α-gallium(III) nitride, complex of magnesium at the gallium position and iron at the gallium position, lowest formation energy configuration for each q
functional: DD-r²SCAN
remark: not checked against measurements
relaxation volume at charge -1, Fermi level at the top of the valence band: 4.1 Å^3
relaxation volume (charge state -1, electron reservoir at the CBM): -1.9 Å^3
change in formation energy per unit tensile biaxial strain in the (001) plane for charge state -1 with the Fermi level at the valence band maximum: -76 meV/%
dE_f/dε (uniaxial stress ∥ [100], tensile ε > 0, q = -1, E_F = E_VBM): -26 meV/%

monoclinic hafnium dioxide [P2_1/c], complex of the oxygen vacancy and yttrium at the hafnium position, lowest formation energy configuration for each q
functional: DD-r²SCAN
remark: not checked against measurements
relaxation volume at charge +1, Fermi level at the top of the valence band: 4.9 Å^3
relaxation volume (charge state +1, electron reservoir at the CBM): 6.1 Å^3
change in formation energy per unit tensile biaxial strain in the (001) plane for charge state +1 with the Fermi level at the valence band maximum: -65 meV/%
dE_f/dε (uniaxial stress ∥ [100], tensile ε > 0, q = +1, E_F = E_VBM): -5 meV/%

alpha-aluminium oxide, complex of nitrogen at the oxygen position and chlorine at the oxygen position, lowest formation energy configuration for each q
functional: HSE06
remark: not checked against measurements
relaxation volume at charge +1, Fermi level at the top of the valence band: 13.6 Å^3
relaxation volume (charge state +1, electron reservoir at the CBM): 21.8 Å^3

zinc-blende carborundum, complex of the silicon vacancy and selenium at the silicon position, in the most stable geometry along its diffusion pathway
functional: PBEsol
remark: not checked against measurements
relaxation volume at charge +1, Fermi level at the top of the valence band: -5.9 Å^3
relaxation volume (charge state +1, electron reservoir at the CBM): -6.6 Å^3